DFT results

harmonic transition-state theory on optB88-vdW//rev-vdW-DF2 run on step from cyclo[CH(O)CHCHCHCHCH]* and O* (initial state) to cyclo[CCH(O)CHCHCHCH]* and OH* (final state) on the Ru(10-11) facet (remark: the same calculation in rev-vdW-DF2 missed its lab check on barriers) finished: log10 of the forward rate constant in site⁻¹ s⁻¹ at 200 °C and unit coverages = -2.9, log10 of the forward rate constant in site⁻¹ s⁻¹ at 300 °C and unit coverages = -0.1, log10 of the forward rate constant in site⁻¹ s⁻¹ at 400 °C and unit coverages = 1.8, log₁₀(k_−1/s⁻¹), reverse step, per site with θ = 1 for each reacting adsorbate, T = 300 °C = 5.5
harmonic transition-state theory on rev-vdW-DF2 run on the reaction CCHCHCHCHCC* → CCCHCHCHCC* + H* on Mo(110) (remark: this method missed its lab check on barriers) finished: log10 of the forward rate coefficient in s⁻¹ at 200 °C = 4.8, log10 of the forward rate coefficient in s⁻¹ at 300 °C = 6.3, log10 of the forward rate coefficient in s⁻¹ at 400 °C = 7.3, log₁₀(k_−1/s⁻¹), reverse step, per site with θ = 1 for each reacting adsorbate, T = 300 °C = 3.2